{"formula": "Hf₂Nb₂SeS₃Te₄", "sg": "P1", "xc": "r2SCAN+D3(BJ)", "energy of mixing from HfNbSe2Te2 and HfNbS2Te2 in the Cm structure [meV/atom]": 4.646}